DFT results

Formula, Symmetry, System, Theory, Remark, "Nearest-neighbour Zr–O distance, charge state +2 [Å]", "Zr off-site displacement, q = +2 [Å]", "Nearest-neighbour Zr–O distance, charge state 0 [Å]", "Zr off-site displacement, q = 0 [Å]", "Nearest-neighbour Zr–O distance, charge state -4 [Å]", "Zr off-site displacement, q = -4 [Å]"
HfO2, P42/nmc, Zr on Hf's site, HSE06, this charge state isn't settled, 2.01, 0.30, 2.06, 0.01, 2.20, 0.41